## dried amorphous SiO2, with strained, exposed Si and 1.4 free OH per nm², reaction O-H* + SiMe3(NMe2) → O-SiMe3* + HNMe2 (first ligand exchange), 1.45 nm² supercell
r²SCAN+rVV10 results
remark: this method missed its lab check on barriers; a more strongly bound state lies off this path; one patch of a glass that a learned potential made
activation barrier from the adsorbed state: 0.58 eV
overall reaction barrier, maximum energy rise from any state to a subsequent state, including product desorption: 0.58 eV